Simulation summary

According to r2SCAN+U, the (112̄0) facet of rhombohedral manganese tungsten oxide Mn₃WO₆ in #148 has an E_surf of 0.9 J/m².